Simulation summary

Within PET-OMAD-S (machine-learned potential), cassiterite (SnO₂) (under uniaxial strain of -1.5% in the [110] direction) is found to have a direction-averaged lattice contribution to the thermal conductivity at 300 K of 35.96 W/mK, a basal-plane (⊥ c) lattice thermal conductivity at T = 300 K of 30.63 W/mK, a lattice contribution to the c-axis thermal conductivity at 300 K of 46.63 W/mK and an average κL at 300 K (isotopically pure) of 37.78 W/mK. Experimentally, unstrained SnO2 (P42/mnm) has a thermal conductivity of 0.302 W/(cm K) (ceramic, 310.5 K, 98 wt% SnO2, bulk density 6.56 g/cm3). Experimentally, unstrained SnO2 (rutile, P42/mnm) has a thermal conductivity of 55 W/(m K) (in the basal plane). Experimentally, unstrained SnO2 (tetragonal, P42/mnm) has a thermal conductivity of 51.4 W/(m K) (single crystal, along c, 298 K, laser flash).